| compound | system | functional | remark | result |
|---|---|---|---|---|
| H-terminated Ge(111) (one H per surface Ge atom) | etch step (*Ge)SiHCl2 + HF(g) → *GeH + SiHCl2F(g) (HF breaking the last Si-Ge back bond), cell area 1.25 nm² | HSE06-D3(BJ)//r2SCAN+rVV10 with a ωB97M-V cluster correction | r2SCAN+rVV10 missed its lab check on barriers | intrinsic activation barrier (referenced to the adsorbed reactants) 1.70 eV; ΔE‡ measured from the separated reactants 1.51 eV; reverse activation barrier with respect to the adsorbed final state 2.67 eV |
| N on O's site near the interface of amorphous HfO2 on amorphous InGaZn4O7 | 0.7 Å into the amorphous HfO2 from interface 2, at a site bonded to 3 Hf | r²SCAN | one site in one model; one charge is only metastable; the defect moves or rebonds away from this site; includes a wider rearrangement of the stack; not converged with the cell's size; its depth differs with its charge; the same calculation in HSE06 missed its lab check | +4/+3 CTL referenced to the VBM of amorphous InGaZn4O7 1.75 eV |
| amorphous ternary oxide containing indium and zinc in a mole ratio of 1 to 1 | O atom (bonded to 1 In and 3 Zn; 3.57 Å from the defect) at interstitial H (charge -1; as a hydroxyl; nearest metals Zn at 2.5 Å, In at 2.6 Å, In at 2.8 Å, Zn at 2.8 Å and In at 3.5 Å) | r²SCAN | such values missed their lab check; a learned potential made the glass; it may ionize in a larger cell; metals trap two of the electrons, and in HSE06 such forms are almost never as stable as charge +1; includes a lasting rearrangement of the glass | C_Q (e²qQ/h) of ¹⁷O -2.94 MHz; η (EFG) 0.11 |
| monoclinic O2Zr | (La_Zr + Ti_Zr) complex, charge -1, atom: O with 1 Ti at 1.81 Å, 1 Zr at 2.16 Å and 1 La at 2.35 Å, 1.8 Å from the defect | HSE06 ΔSCF on r2SCAN geometries | such values missed their lab check | O 1s core-level shift relative to the same site in the perfect crystal -0.11 eV; O 1s core-level binding energy shift relative to the average over O sites in the perfect crystal -0.36 eV |
| clean a-Al2O3 slab | Cl atom (in BCl2; bonded to B) of reacted BCl3 (split into BCl2 (on Al and O) and Cl (on Al)), 0.90 nm⁻² coverage | PBEsol ΔSCF on r2SCAN+rVV10 geometries | not checked against measurements; one small patch, and a learned potential made the glass; other products may be lower | chemical shift ΔE_b of the chlorine 2p3/2 binding energy relative to chlorine bonded to boron in BCl3 vapour -1.68 eV |
| Si3Ge (space group P-4m2) in which Bi replaces 1.04% of the Si atoms (3.8×10²⁰ cm⁻³) | ordered (non-random) alloy, ordered array of neutral dopants, site adjacent to 2 Si and 2 Ge atoms, undoped-host r2SCAN cell, site point group C2v, SOC off | TASK on r2SCAN geometries | not checked against measurements; another form is close in energy, and other methods may prefer it | v_doped/v_undoped (band velocity at the Fermi surface, supercell folding corrected) 0.96; Bloch character of the unfolded band at the Fermi energy 92 %; bismuth admixture in the band at the Fermi energy 3.3 %; fraction of the band on the replaced host atom prior to doping, at the Fermi surface 0.7 % |
| zinc impurity in the Σ = 5 (001) twist grain boundary of bcc molybdenum | on Mo sites, solute coverage 2.01 atoms/nm² | LAK + Landauer transport | the same calculation in r2SCAN missed its lab check on pure metals' clean boundaries; may not be converged | RA_doped − RA_clean 0.080 fΩ m²; RA product 1.27 fΩ m²; mean probability of electron backscattering at the interface 60.3 %; Landauer conductance per unit area 0.4741 ×10¹⁵ S/m² |
| C diffusion along the Σ5 (210)[001] symmetric tilt grain boundary in fcc Au | - | RPBE | the same calculation in r2SCAN missed its lab check | C interstitial migration barrier along [001] 0.39 eV; C interstitial migration barrier along [1-20] 0.46 eV |